DFT results

r²SCAN+rVV10 predicts that the band of the antisymmetric C-H stretch of CH3 bonded to Si (4 modes per cell) at the reacting site after the step O-H* + SiMe3(OEt) → O-SiMe2(OEt)* + CH4 on amorphous SiO2 slab bearing 4.1 OH per square nanometer of surface (simulation cell of 1.5 nm²) (remark: such values missed their lab check in r2SCAN+rVV10; one small patch, and a learned potential made the glass; the product may have lower forms) has a harmonic band position averaged over modes with intensities as weights of 3113 cm⁻¹, a 0→1 transition wavenumber (Morse oscillator estimate) of 2987 cm⁻¹ and a ν̃_harm with H replaced by ²H of 2302 cm⁻¹. rev-vdW-DF2 gives CO2* → CO* + O* on Ir(111) at a CO precoverage of 3.9 nm⁻² (A = 1.03 nm²) a d(O–C) at the transition state for the bond being cleaved of 1.79 Å, a TS imaginary mode frequency with a frozen slab (absolute value) of 382 cm⁻¹, a net adsorbate charge at the transition state from Bader analysis of -0.72 e and a zero-point energy correction to the forward activation energy of -0.06 eV. PBEsol on rescaled r²SCAN geometries predicts that a free-standing 1.39 nm thick (111) film of TiAl (P4/mmm) (indices of the four-atom cell, 6 atomic layers) (remark: not checked against measurements) has an E − E_bulk per atom at 0 K of 0.270 eV/atom and an effective surface energy γ_eff at 0 K (excess energy per nominal area) of 1.89 J/m². r²SCAN+rVV10 predicts that one C atom on free-standing graphene with a divacancy whose 4 rim atoms are replaced by N (where it comes down on the surface) has a distance along the surface normal from the sheet mid-plane of 0.42 Å, a partial charge on C (Bader) of 0.92 e, a magnetic moment on C within the projector augmented-wave sphere of 0.00 Bohr magnetons, a distance d(C–N) from the guest C to the sheet's closest N of 1.40 Å, a maximum atomic displacement Δr_max within the membrane of 0.34 Å and a net magnetic moment of 0.00 Bohr magnetons. HSE06 gives a complex of a nitrogen-on-oxygen substitution and a nitrogen-on-oxygen substitution (N(O)–N(O)) in anatase TiO2 (I4_1/amd, No. 141) (charge -1, spin 1/2, about C1 symmetry, nucleus: O with 3 Ti at 1.92 to 2.00 Å, 2.53 Å from the atom with the most spin) (remark: this charge is never the stable one) a ¹⁷O principal hyperfine coupling constant (smallest in magnitude) of -0.31 MHz, a principal component of A(¹⁷O) with the second-largest magnitude of 1.32 MHz, a principal component of A(¹⁷O) with the largest absolute value of -6.04 MHz and a core contribution to the ¹⁷O Fermi contact term of 2.07 MHz. RPBE on r²SCAN geometries gives iridium diffusion via vacancies in CoSi2 (Fm-3m, No. 225) (occupying the Co lattice site, associated with a missing Co atom) (remark: the same calculation in r2SCAN missed its lab check; an upper bound) a diffusion activation energy at constant vacancy concentration of 2.19 eV. GGA-PBEsol gives a 4-atom Re cluster on Rh(111) (unreacted with the surface) (remark: the same calculation in r2SCAN+rVV10 missed its lab check) an energy difference between heaped or upright and flat-lying structures (former minus latter) of 1.19 eV. LC-ωPBE-D3(BJ)/SMD//B3LYP-D4 predicts that HCl-mediated Ge–O bond scission in the SiGe model cluster Ge(SiH3)3-OH in water (with 3 additional explicit waters, etchant as a preformed complex at 1 M, direct adduct-free alternative to the lowest pathway located) (remark: this method missed its lab check) has a Gibbs free energy barrier at 25 °C (largest rise from the reactants or any preceding minimum) of 22.4 kJ/mol. r²SCAN gives S substituting for P at the P core of a 30° Shockley partial in GaP (F-43m, No. 216) (Burgers vector 1/6⟨112⟩, line along ⟨110⟩, glide plane (111), core structure: glide set, with its core atoms paired along the line, one defect per 15.4 Å of line) (remark: this method missed its lab check in Si; includes the potential of a charged line, which depends on the cell) an Eb to the dislocation (Eb > 0 attractive), EF at midgap, q_core = -1, q_bulk = +1 of 1.18 eV and a segregation energy to the dislocation for charge state +1, sign chosen so that positive means attraction of -0.02 eV. PBEsol + Landauer transport predicts that a twinned bicrystal of MnP-type NiSi with nitrogen in the interstices of its (110) twin boundary (1.47 solutes per nm² of boundary) (remark: the same calculation in r2SCAN missed its lab check on pure metals' clean boundaries; may not be converged) has a solute-induced increase in specific grain boundary resistance of 0.58 fΩ m², a resistance-area product of 1.73 fΩ m², an average probability of electron reflection of 51.6 % and a Landauer conductance per unit cross-sectional area of 0.2984 ×10¹⁵ S/m². r²SCAN on HSE06 geometries gives a complex of a lanthanum-on-hafnium substitution and a lanthanum-on-hafnium substitution (La(Hf)–La(Hf)) in baddeleyite-type HfO2 (charge -1, spin 1/2, about C1 symmetry, nucleus: Hf with 7 O at 2.06 to 2.20 Å, 2.16 Å from the atom with the most spin) (remark: this charge is never the stable one) an atomic spin population (Voronoi partitioning) of -0.015 electrons. HSE06 gives potassium on a lattice site (K(Si)) in Si-I (neutral, off-center K, 1 unpaired electron) (remark: from a small supercell, whose images affect the defect strongly; rough, as an atom is too loosely held to be harmonic) an on-site force constant of K along the softest direction of 1.9 eV/Å², a K self-force constant in the principal direction of intermediate stiffness of 4.1 eV/Å² and a largest eigenvalue of the on-site force-constant matrix of K of 5.8 eV/Å². GGA-PBEsol predicts that a cobalt-on-silicon substitution (Co(Si)) in 3C-SiC (F-43m, No. 216) (uncharged, spin magnetic moment 1 μB) (remark: rough, as its spin state depends on the k-points) has a cobalt–carbon distance for the 4 closest carbon neighbors of 1.90 Å. PBE0-D3(BJ)/SMD//B3LYP-D4 predicts that F⁻-induced Si–O bond scission in the SiO2 model cluster Si(OH)2F-OSi(OH)3 in water (microsolvated by 6 extra waters, 1 mol/L etchant, associative route) (remark: this method missed its lab check) has a Gibbs free energy barrier at 25 °C (largest rise from the reactants or any preceding minimum) of 64.6 kJ/mol and a log10 of the Eyring rate constant per bond (s⁻¹) at 25 °C and 1 M etchant of 1.5. r²SCAN ΔSCF gives an O atom (neighbours Ga at 1.83 Å (which has 4 O), Ga at 1.90 Å (4 O), Ga at 1.93 Å (5 O)) in amorphous Ga-Zn oxide (Ga:Zn = 1:1) (defect-free, quenched sample 7) (remark: not checked against measurements; a learned potential made the glass) an O 1s core-level shift (CLS) from the mean O binding energy in the pristine film of 0.48 eV. PBE0-D3(BJ)//ωB97X-D3(BJ) predicts that the gas-phase abstraction SiH(N(CH3)2)3 + NH2 → Si(N(CH3)2)3 + NH3 has a reaction enthalpy ΔHr (298 K) of -60.2 kJ/mol. RPBE on rescaled rev-vdW-DF2 geometries gives the Ir_Si defect 4.2 Å beneath the Si-terminated MnP-type RhSi(011) surface (lattice parameters b < a < c) (remark: the same calculation in rev-vdW-DF2 missed its lab check on pure metals) a substitutional energy of Ir at the Si site (μ_Ir and μ_Si from the pure solids) of 3.59 eV. HSE06 predicts that an added N atom (bonded to 3 Si at 1.83 to 1.84 Å; 1.2 Å into the Si from the interface) at a Si dangling bond (backed by three Si) with N in place of the Si (charge 0; 1.2 Å into the Si from the interface) in a stack of HfO2 on Si(001) (remark: one small model of the interface) has a nitrogen partial atomic charge (IAO scheme, ground state) of -0.99 e. optB88-vdW on rev-vdW-DF2 geometries gives an ordered monolayer of the thiol C4H10S (R-SH → RS* + ½ H2, R = butyl) on pristine (110) face of RuAl (surface density 3.19 molecules per nm², 2 in each cell) (remark: not checked against measurements; r2SCAN+rVV10's magnetism here may be an artefact) a monolayer formation energy per molecule from the uncoated substrate and the vapor (negative values favorable) of -2.45 eV. ωB97M-V/C-PCM//B3LYP-D4 gives HCl-mediated Ge–O bond scission in the GeO model cluster Ge(OH)-OGeOH in water (extra explicit H2O: 3, etchant: 1 mol/L, preassociated, mechanism: associative) (remark: this method missed its lab check) a relative Gibbs energy of intermediate 1 (adduct, 25 °C, separated reactants = 0) of -31.0 kJ/mol, a G(TS2) − G(separated reactants) for H transfer at 25 °C of -12.6 kJ/mol, a ΔG of the second intermediate vs. separated reactants (adduct, 25 °C) of -18.9 kJ/mol, a Gibbs free energy of TS3 (H transfer) relative to the separated reactants at 25 °C of -6.6 kJ/mol, a free energy of adduct intermediate IM3 with respect to the isolated reactants at 25 °C of -24.9 kJ/mol and a Gibbs energy of the fourth transition state relative to the separated reactants (Ge-Cl forms and Ge-O breaks, 25 °C) of -16.3 kJ/mol. PBE0-D3(BJ) on r²SCAN+rVV10 geometries gives the reaction Sn-O + HF → Sn-F + H-O of one molecule with one Sn-O bond in amorphous-phase ZnSnO3 (minimum over the sampled bonds of this type) (remark: barely checked against measurements; a learned potential made the glass; probably about 0.2 eV too low, to judge by coupled cluster on molecules; the search is unsure in glasses with a metal; the molecule may have easier ways to react; the attacked bond doesn't fully break; the energy may include a settling of the glass) an energy of the transition state with respect to the separated reactants (free molecule and glass) of 0.16 eV. HSE06 ΔSCF on r²SCAN+rVV10 geometries predicts that a Si atom (bonded to 3 C and Cl) of intact adsorbed SiMe3Cl on bare, unpassivated (10-10) GaN (adsorbed at a surface density of 1.01 × 10¹⁴ per cm²) (remark: its lab check passed, but had no case like this; at best metastable, as a reacted form is lower) has a Si 2p3/2 binding energy (referenced to the vacuum level of the adsorbate-free surface, calibrated to one measured line) of 106.85 eV. HSE06 predicts that a complex of a calcium-on-gallium substitution and a gallium vacancy defect (Ca(Ga)–Vac(Ga)) in β-Ga2O3 (C2/m, No. 12) (at Ga sites with 4 O neighbors (average 1.84 Å) and 6 O neighbors (average 2.00 Å), spin moment 2 μB in the 0 charge state and 1 μB in the -1 charge state) (remark: the same atoms are lower as another defect; such values missed their lab check) has a lattice relaxation energy in charge state 0, starting from the relaxed structure of charge state -1 of 1.12 eV, a Huang–Rhys factor in charge state 0, starting from the geometry of charge state -1 of 30, a ħΩ (charge 0, 0/-1 configuration coordinate) of 31 meV, a lattice relaxation energy in charge state -1, starting from the relaxed structure of charge state 0 of 1.32 eV, a Huang–Rhys factor in charge state -1, starting from the geometry of charge state 0 of 33 and a ħΩ (charge -1, 0/-1 configuration coordinate) of 35 meV. rev-vdW-DF2 predicts that the elementary step CH3CH(CH3)NCCH3* + * → CH3C(CH3)NCCH3* + H* on Ni2Al3(10-11) with Al termination (remark: this method missed its lab check) has an ETS − EIS, with the adsorbed reactant as initial state of 1.18 eV.